Formula & Space group & Theory & Remark & top zone-centre optical mode [cm-1] \\
\hline
V4MoAl & P4/mmm & PET-MAD-S 1.6 (machine-learned potential) & without LO-TO splitting & 333 \\